DFT results

When AuPtNi3Sc (space group No. 160) is calculated with r2SCAN+rVV10 (remark: doubtful: the cell and its end members may not have kept one structure), the excess enthalpy over a mechanical mixture of F-43m ScNi4Au and F-43m ScPt4Au is -46.42 meV atom⁻¹.